Calculated properties

A (001) film of Y5Ir2 (about 7 Å thick, with Cu for the outermost Ir) was studied in HSE12+SOC, where its density of states within about 0.2 eV of the Fermi level equals 0.788 states/eV per atom.
Within rev-vdW-DF2, ruthenium(0001) surface in R-3m (10.7-Å-thick slab) is found to have a density of states within about 0.2 eV of the Fermi level of 1.104 states/eV per atom.
Rh4Ir5(100) surface in I4/mmm (8.1-Å-thick slab) was studied in HISS (remark: doubtful), where its density of states within about 0.2 eV of the Fermi level equals 0.763 states/eV per atom.
Within r²SCAN, Rh2KAs2(101) surface in I4/mmm (11.4-Å-thick slab) is found to have a density of states within about 0.2 eV of the Fermi level of 0.436 states/eV per atom.
The (001) surface of Hf2Zr3C2N3 in I4/mmm (11.4 Å film) was studied in HSEsol, where its density of states within about 0.2 eV of the Fermi level equals 0.289 states/eV per atom.
Ag2TiHf(110) surface in P4mm (4.7-Å-thick slab) was studied in r²SCAN, where its density of states within about 0.2 eV of the Fermi level equals 1.185 states/eV per atom.
Sc3GeN(101) surface in P4/mbm (7.1-Å-thick slab) was studied in PBEsol, where its density of states within about 0.2 eV of the Fermi level equals 0.820 states/eV per atom.
Within PBEsol, Sn2Cu2Sm(100) surface in P4/nmm (4.4-Å-thick slab) is found to have a density of states within about 0.2 eV of the Fermi level of 2.527 states/eV per atom, a spin polarisation near the Fermi level of 70.19 % and a largest spin moment on one atom of 5.639 μB.